Computed values

| Crystal | Case | Functional | Remark | Result |
|---|---|---|---|---|
| Si(100)-2×1:H, with a single H on every dimer atom | reaction BCl3 → BCl2* + Cl*, 1.18 nm² cell | rev-vdW-DF2//r²SCAN+rVV10 | r2SCAN+rVV10 missed its lab check on barriers | activation barrier (from the adsorbed state) 1.72 eV; transition-state energy (relative to the separated reactants) 1.46 eV |
| H/Si(001)-(2×1), H-covered everywhere but the reaction site | reaction AsH2C(CH3)3(g) → AsHC(CH3)3* + H* (dissociative adsorption; AsHC(CH3)3 goes to the Si atom and H to the Ge atom) at the two atoms of one dimer (bare Si and bare Ge), 2.36 nm² cell | HSE06-D3(BJ)//r²SCAN+rVV10 | r2SCAN+rVV10 missed its lab check on barriers | activation barrier (from the adsorbed state) 0.64 eV; transition-state energy (relative to the separated reactants) -0.96 eV; reverse barrier 1.54 eV |
| (0001)-oriented β-Si3N4 covered by NH2 and NH species at respective areal densities of 6.0 and 6.0 per nm² | etch step (*N)2(*NH)HfF + H2O(g) → (*N)2HfF(OH)···*NH2 (H2O adding across the Hf-N back bond (to *NH); Hf in place of the reacting Si atom; the site also has a dative bond to *NH), 1.50 nm² cell | HSE06-D3(BJ)//r²SCAN+rVV10 | r2SCAN+rVV10 missed its lab check on barriers | activation barrier (from the adsorbed state) 0.50 eV; transition-state energy (relative to the separated reactants) -0.17 eV; reverse barrier 0.77 eV |
| SiO2(101) (α-cristobalite, 4.9 single silanols/nm²) | reaction O-SiH3* + NH2 → O-SiH2* + NH3 (hydrogen abstraction by a radical; following O-H* + SiH3(NiPr2) → O-SiH3* + HNiPr2; the grafted Si is bonded to one O of the surface), 1.63 nm² cell | HSE06-D3(BJ)//r²SCAN+rVV10 with a CCSD(T) cluster correction | not checked against measurements; depends by tenths of an eV on whether the radical is hydrogen-bonded; depends on whether the radical takes a hydrogen bond | activation barrier (from the adsorbed state) 0.43 eV; transition-state energy (relative to the separated reactants) -0.03 eV; reverse barrier (from the adsorbed products) 1.21 eV; overall barrier (largest rise from any state to a later one, desorption included) 0.56 eV |
| clean Si(001)-(2×1) with a top layer of Ge | reaction Sn (adatom) + Ge (top layer) → Sn (top layer) + Ge (adatom) (an adatom's exchange into the top layer), 2.36 nm² cell | RPBE//r²SCAN+rVV10 | not checked against measurements; a spin crossing wasn't calculated; its electronic state is in doubt | activation barrier 0.96 eV; reverse barrier (from an intermediate) 0.70 eV |
| m-HfO2(-111) fluorinated to 18.3 F per nm² | ligand transfer F* + GeCl4 → Cl* + GeFCl3, which hands Cl to a top Hf atom (originally bonded to 5 F and 3 O), 1.31 nm² cell | ωB97M-V//r²SCAN+rVV10 | r2SCAN+rVV10 missed its lab check on barriers; the starting site has a lower form; the surface is metastable, as it has a lower form | activation barrier (from the adsorbed state) 1.04 eV; transition-state energy (relative to the separated reactants) 0.52 eV; reverse barrier (from the adsorbed products) 0.44 eV |
| unpassivated Rh(111) surface | reaction F* + BF2* → BF3 (ligand's removal by a reducing agent's fragment; following BF3 → BF2* + F*; the grafted B is bonded to two Rh of the surface), 0.99 nm² cell | r²SCAN+rVV10 | not checked against measurements; r2SCAN+rVV10's magnetism here may be an artefact | activation barrier 0.14 eV; reverse barrier (from the adsorbed products) 0.98 eV; overall barrier (largest rise from any state to a later one, desorption included) 0.36 eV |
| (0001)-oriented ruthenium with a clean surface | etch step CCl4(g) → CCl3 (on 2 Ru) + Cl (on 3 Ru), where the CCl3 is held only through its Cl, with no bond from its C to the surface (CCl4 breaking its C-Cl bond), 1.01 nm² cell | r²SCAN+rVV10 | not checked against measurements; no saddle was found; the barrier from the intact adsorbed state is unknown | activation barrier (from the start of the path) 0.00 eV |